Simulation summary

DD-PBE0 on HSE06 geometries gives Hg at the In position in c-indium oxide (charge 0, spin 1/2, on the In site with 6 O at a mean 2.19 Å, about C2 symmetry, nucleus: In with 6 O at 2.14 to 2.23 Å, 4.35 Å from the atom with the most spin, mean of 2 alike) (remark: the isotropic part lacks core polarization) an isotropic ¹¹⁵In hyperfine coupling a of -29.1 MHz and an axial ¹¹⁵In hyperfine coupling b (A∥ = a + 2b) of -0.45 MHz.